Q: What does rev-vdW-DF2 give for atomic H on CH2CHCH2-precovered (3.4 nm⁻²) Co/Si-terminated CoSi(100) (periodic surface cell of 1.17 square nanometres)?
A: The q_ads (Bader) is -0.25 e, the work function change upon adsorption, ΔΦ is -0.02 eV and the highest adsorbate normal-mode frequency (harmonic approximation) is 1350 cm-1.

Task: estimate the r²SCAN on r²SCAN+rVV10 geometries result for a C atom (in C12H35HfN4; bonded to 2 H, N and C; one of 4 alike) of reacted Hf(NEtMe)4 (turned into C12H35HfN4 (with H3 from the slab, on O)) on fully oxygen-covered TiN(111), with the O adatoms extending the N sublattice and a third of them carrying H (adsorbate coverage of 0.62 per nm²) (remark: an idealized termination; other products may be lower).
Answer: net Bader charge of the carbon atom in the ground state 0.29 e and highest minus lowest initial-state C 1s core-level shift (CLS) among like atoms 0.18 eV

Task: estimate the r²SCAN+rVV10 result for the band of the O-H stretch of OH bonded to Hf (the higher in wavenumber of 2 such; one mode per cell) at the reacting site after the step O-H* + O-Hf(OH)3* → (O)2Hf(OH)2* + H2O (earlier: HfCl4 binds at O-H and loses Cl as HCl, then H2O replaces the grafted group's Cl with OH, releasing HCl (three times)) on amorphous SiO2 with 4.1 OH per nm² (1.5 nm² cell) (remark: one small patch, and a learned potential made the glass; the product may have lower forms).
Answer: mean internuclear distance r of the bonds taking part in the stretch 0.955 angstrom and bond-parallel Cartesian force constant k∥ between the two bonded atoms 53.2 eV/Å²

Task: estimate the r²SCAN+rVV10 on rescaled PBEsol geometries result for the [1-10] step on the (110) surface of Rh (rhodium) (Fm-3m) (no reconstruction, monolayer-high, from the (5 5 -1) vicinal surface with 9.4 Å wide terraces) (remark: this method missed its lab check; not converged with the slab's thickness or the k-mesh; run without spin, though a magnetic state lies lower).
Answer: energy to form one repeat length of step edge 10 meV and formation energy per unit length of step edge 3.6 meV/Å

Task: estimate the optB86b-vdW on r²SCAN geometries result for iridium diffusing interstitially in CoSi2 (cobalt disilicide) (Fm-3m) (remark: not checked against measurements).
Answer: migration energy for three-dimensional diffusion 2.84 eV and highest saddle-point energy along the Ir diffusion path relative to bulk Ir 2.34 eV

Q: What does r²SCAN give for an O atom (bonded to 1 In and 3 Zn; to 1 In and 2 Zn without the defect; 3.12 Å from the defect) at an O vacancy (charge 0; the missing O was bonded to 1 In and 3 Zn; nearest metals Zn at 1.7 Å, In at 1.8 Å, Zn at 2.1 Å, Zn at 2.2 Å and Zn at 3.2 Å) in amorphous oxide of In and Zn in the atomic ratio 1:5 (remark: such values missed their lab check; a learned potential made the glass; includes a lasting rearrangement of the glass)?
A: The C_Q (e²qQ/h) of ¹⁷O is 4.07 MHz and the electric field gradient asymmetry parameter is 0.53.

Q: What does r²SCAN+rVV10 with HSE06 band edges give for a Ti_{i} center in ordered AlSb0.75As0.25 (P-43m) (ordered phase of the alloy) (remark: a lower state may be missing; such peaks were too low in GaN)?
A: The peak emission energy Eem for electron capture at charge +2 (if radiative) is 0.95 eV.

Task: estimate the r²SCAN result for an O atom (bonded to 2 In and 2 Zn; 2.72 Å from the defect) at an O vacancy holding one H (charge +1; as H on metal; the missing O was bonded to 1 In and 3 Zn; nearest metals Zn at 1.7 Å, Zn at 2.0 Å, Zn at 2.3 Å, In at 2.8 Å and In at 3.1 Å) in amorphous oxide of In and Zn in the atomic ratio 1:2 (remark: such values missed their lab check; a learned potential made the glass; includes a lasting rearrangement of the glass).
Answer: C_Q (e²qQ/h) of ¹⁷O 2.63 MHz and electric field gradient asymmetry parameter 0.45